Simulation summary

Calculations on La2RhGa4Ge2 [I4/mmm, No. 139] with MACE-MPA-0 (machine-learned potential) yield a Hill shear modulus of 43.91 GPa, a VRH Young's modulus of 109.2 GPa, a c11 of 135.2 GPa, a c12 of 40.99 GPa, a c13 of 40.52 GPa and a c33 of 125.8 GPa.

With PET-OMAD-S (machine-learned potential), we obtain for ordered Ti0.5Zr0.5Al2 [F-43m, No. 216] a Hill shear modulus of 83.58 GPa, a VRH Young's modulus of 198.4 GPa, a c11 of 223.6 GPa, a c12 of 46.54 GPa, a c44 of 80.43 GPa and a Poisson's ratio ν_H in the Hill approximation of 0.187.

With EAM (force field), we obtain for Ti2Mg5 [R-3m, No. 166] a Hill shear modulus of 20.90 GPa, a VRH Young's modulus of 55.30 GPa, a c11 of 95.30 GPa, a c12 of 42.07 GPa, a c13 of 26.28 GPa and a c33 of 90.51 GPa.

With PET-MAD-S 1.6 (machine-learned potential), we obtain for Cs2ScAlF4Cl4 [I4/mmm, No. 139] a Hill shear modulus of 28.17 GPa, a VRH Young's modulus of 70.87 GPa, a c11 of 89.67 GPa, a c12 of 48.45 GPa, a c13 of 25.66 GPa and a c33 of 70.20 GPa.

Calculations on TiWMn4 [F-43m, No. 216] with SevenNet-l3i5 (machine-learned potential) yield a Hill shear modulus of 48.02 GPa, a VRH Young's modulus of 133.7 GPa, a c11 of 256.5 GPa, a c12 of 182.4 GPa, a c44 of 57.15 GPa and a Poisson's ratio ν_H in the Hill approximation of 0.392.

Calculations on AuCuZn4 [C2/m, No. 12] with PET-OMAD-S (machine-learned potential) yield a Hill shear modulus of 35.73 GPa, a VRH Young's modulus of 97.25 GPa, a Poisson's ratio ν_H in the Hill approximation of 0.361, a longitudinal wave speed c_L in a polycrystal of 3.960 km s⁻¹, a transverse elastic wave velocity in the polycrystal of 1.847 km s⁻¹ and a θ_D from elastic constants of 258.1 K.

With PET-OMAD-S (machine-learned potential), we obtain for NiAs-type PdTe a Hill shear modulus of 24.05 GPa, a VRH Young's modulus of 67.21 GPa, a c11 of 140.0 GPa, a c12 of 102.8 GPa, a c13 of 83.67 GPa and a c33 of 160.5 GPa.

With Stillinger-Weber (force field), we obtain for CdZn5S4Te2 [R3, No. 146] a Hill shear modulus of 35.83 GPa, a VRH Young's modulus of 94.11 GPa, a c11 of 144.1 GPa, a c12 of 69.00 GPa, a c13 of 51.71 GPa and a c33 of 127.7 GPa.

With SevenNet-0 (machine-learned potential), we obtain for TlIrCrO6 [P312] a Hill shear modulus of 18.52 GPa, a VRH Young's modulus of 51.67 GPa, a c11 of 166.6 GPa, a c12 of 101.6 GPa, a c13 of 57.23 GPa and a c33 of 73.98 GPa.

With PET-OMat-S (machine-learned potential), we obtain for CoFe2Se4 [C2/m, No. 12] a Hill shear modulus of 38.05 GPa, a VRH Young's modulus of 97.09 GPa, a Poisson's ratio ν_H in the Hill approximation of 0.276, a longitudinal wave speed c_L in a polycrystal of 4.167 km s⁻¹, a transverse elastic wave velocity in the polycrystal of 2.318 km s⁻¹ and a θ_D from elastic constants of 303.1 K.

With PET-OMAD-S (machine-learned potential), we obtain for Au2HgGeS3Se [Cm, No. 8] a Hill shear modulus of 13.23 GPa, a VRH Young's modulus of 35.58 GPa, a Poisson's ratio ν_H in the Hill approximation of 0.345, a longitudinal wave speed c_L in a polycrystal of 2.696 km s⁻¹, a transverse elastic wave velocity in the polycrystal of 1.311 km s⁻¹ and a θ_D from elastic constants of 154.8 K.

With SevenNet-l3i5 (machine-learned potential), we obtain for LuIn3 [Pm-3m, No. 221] a Hill shear modulus of 11.62 GPa, a VRH Young's modulus of 32.51 GPa, a c11 of 66.21 GPa, a c12 of 46.92 GPa, a c44 of 13.16 GPa and a Poisson's ratio ν_H in the Hill approximation of 0.398.

Calculations on Pd2BiTe3 [P-3m1, No. 164] with PET-OMat-S (machine-learned potential) yield a Hill shear modulus of 18.57 GPa, a VRH Young's modulus of 49.64 GPa, a c11 of 81.60 GPa, a c12 of 36.46 GPa, a c13 of 41.10 GPa and a c33 of 60.01 GPa.

Calculations on Ba2CaTe3 [P-3m1, No. 164] with SevenNet-0+D3(BJ) (machine-learned potential) yield a Hill shear modulus of 15.99 GPa, a VRH Young's modulus of 41.65 GPa, a c11 of 53.47 GPa, a c12 of 23.27 GPa, a c13 of 27.69 GPa and a c33 of 52.37 GPa.

With PET-OMat-S (machine-learned potential), we obtain for Fe4CoSe8 [C2/m, No. 12] a Hill shear modulus of 39.53 GPa, a VRH Young's modulus of 98.82 GPa, a Poisson's ratio ν_H in the Hill approximation of 0.250, a longitudinal wave speed c_L in a polycrystal of 4.181 km s⁻¹, a transverse elastic wave velocity in the polycrystal of 2.414 km s⁻¹ and a θ_D from elastic constants of 309.0 K.

With PET-OMat-S (machine-learned potential), we obtain for ordered Ir2Si0.5Ge0.5 [Pmn2_1, No. 31] a Hill shear modulus of 94.52 GPa, a VRH Young's modulus of 252.4 GPa, a Poisson's ratio ν_H in the Hill approximation of 0.335, a longitudinal wave speed c_L in a polycrystal of 4.741 km s⁻¹, a transverse elastic wave velocity in the polycrystal of 2.361 km s⁻¹ and a θ_D from elastic constants of 325.8 K.

When Ni3Fe (Pm-3m) is measured, the C11 is 246 GPa (298 K), the C12 is 148 GPa (298 K) and the C44 is 124 GPa (298 K). With EAM (force field), we obtain for awaruite (Ni3Fe) a Hill shear modulus of 157.5 GPa, a VRH Young's modulus of 401.8 GPa, a c11 of 412.1 GPa, a c12 of 241.6 GPa, a c44 of 237.4 GPa and a Poisson's ratio ν_H in the Hill approximation of 0.276.

Calculations on CaTiN2 [Pmmn, No. 59] with PET-OMat-S (machine-learned potential) yield a Hill shear modulus of 48.95 GPa, a VRH Young's modulus of 129.3 GPa, a Poisson's ratio ν_H in the Hill approximation of 0.321, a longitudinal wave speed c_L in a polycrystal of 7.253 km s⁻¹, a transverse elastic wave velocity in the polycrystal of 3.723 km s⁻¹ and a θ_D from elastic constants of 519.7 K.

Calculations on InB4NP4 [R3m, No. 160] with MACE-MPA-0 (machine-learned potential) yield a Hill shear modulus of 31.21 GPa, a VRH Young's modulus of 81.67 GPa, a c11 of 214.8 GPa, a c12 of 102.5 GPa, a c13 of 15.75 GPa and a c33 of 72.52 GPa.

Calculations on In3Ga4PAs6 [R3m, No. 160] with PET-OMat-S (machine-learned potential) yield a Hill shear modulus of 30.35 GPa, a VRH Young's modulus of 76.71 GPa, a c11 of 97.53 GPa, a c12 of 33.59 GPa, a c13 of 28.17 GPa and a c33 of 112.3 GPa.

Calculations on CsLiZnS2 [I-4m2, No. 119] with DFT-PBEsol yield a Hill shear modulus of 22.86 GPa, a VRH Young's modulus of 55.96 GPa, a c11 of 77.11 GPa, a c12 of 12.10 GPa and a c13 of 19.41 GPa.

Calculations on Sc2PdPt [P4/mmm, No. 123] with PET-OMat-S (machine-learned potential) yield a Hill shear modulus of 38.60 GPa, a VRH Young's modulus of 104.7 GPa, a c11 of 158.6 GPa, a c12 of 104.3 GPa, a c13 of 103.1 GPa and a c33 of 155.2 GPa.

Calculations on NaHSe [P21/m] with PET-MAD-S 1.6 (machine-learned potential) yield a Hill shear modulus of 9.89 GPa, a VRH Young's modulus of 25.44 GPa, a Poisson's ratio ν_H in the Hill approximation of 0.286, a longitudinal wave speed c_L in a polycrystal of 3.337 km s⁻¹, a transverse elastic wave velocity in the polycrystal of 1.827 km s⁻¹ and a θ_D from elastic constants of 226.3 K.

With PET-OMat-S (machine-learned potential), we obtain for LuScSi2 [Amm2, No. 38] a Hill shear modulus of 64.36 GPa, a VRH Young's modulus of 158.7 GPa, a Poisson's ratio ν_H in the Hill approximation of 0.233, a longitudinal wave speed c_L in a polycrystal of 5.572 km s⁻¹, a transverse elastic wave velocity in the polycrystal of 3.288 km s⁻¹ and a θ_D from elastic constants of 404.7 K.

With MACE-MPA-0 (machine-learned potential), we obtain for Ag2CdPbSSe3 [Amm2, No. 38] a Hill shear modulus of 7.08 GPa, a VRH Young's modulus of 20.07 GPa, a Poisson's ratio ν_H in the Hill approximation of 0.418, a longitudinal wave speed c_L in a polycrystal of 2.939 km s⁻¹, a transverse elastic wave velocity in the polycrystal of 1.105 km s⁻¹ and a θ_D from elastic constants of 121.8 K.

Calculations on Ir3GaB [R-3m, No. 166] with MACE-MPA-0 (machine-learned potential) yield a Hill shear modulus of 83.00 GPa, a VRH Young's modulus of 220.2 GPa, a c11 of 395.3 GPa, a c12 of 188.5 GPa, a c13 of 113.0 GPa and a c33 of 318.0 GPa.

Calculations on Rh4NiSi2 [R-3m, No. 166] with MACE-MPA-0 (machine-learned potential) yield a Hill shear modulus of 80.23 GPa, a VRH Young's modulus of 214.7 GPa, a c11 of 324.5 GPa, a c12 of 195.6 GPa, a c13 of 160.0 GPa and a c33 of 313.8 GPa.

Calculations on KIn2TiCl6 [R3, No. 146] with PET-OMat-S (machine-learned potential) yield a Hill shear modulus of 3.04 GPa, a VRH Young's modulus of 8.50 GPa, a c11 of 22.86 GPa, a c12 of 17.46 GPa, a c13 of 10.51 GPa and a c33 of 13.17 GPa.

With PET-OMat-S+D3(BJ) (machine-learned potential), we obtain for ZrSn2PtSe8 [P2/m, No. 10] a Hill shear modulus of 17.02 GPa, a VRH Young's modulus of 44.30 GPa and a Poisson's ratio ν_H in the Hill approximation of 0.301.

With DFT-PBEsol, we obtain for RuPt4NiSi4 [Amm2, No. 38] a Hill shear modulus of 61.87 GPa, a VRH Young's modulus of 168.9 GPa, a Poisson's ratio ν_H in the Hill approximation of 0.365, a longitudinal wave speed c_L in a polycrystal of 4.850 km s⁻¹, a transverse elastic wave velocity in the polycrystal of 2.234 km s⁻¹ and a θ_D from elastic constants of 310.2 K.

Calculations on InGa7Se7S [P3m1] with PET-OMAD-S+D3(BJ) (machine-learned potential) yield a Hill shear modulus of 21.66 GPa, a VRH Young's modulus of 54.66 GPa, a c11 of 92.57 GPa, a c12 of 30.01 GPa, a c13 of 14.76 GPa and a c33 of 55.83 GPa.

With PET-OMat-S (machine-learned potential), we obtain for Sc2CoIn8 [P4/mmm, No. 123] a Hill shear modulus of 25.22 GPa, a VRH Young's modulus of 66.59 GPa, a c11 of 95.93 GPa, a c12 of 39.09 GPa, a c13 of 47.91 GPa and a c33 of 94.66 GPa.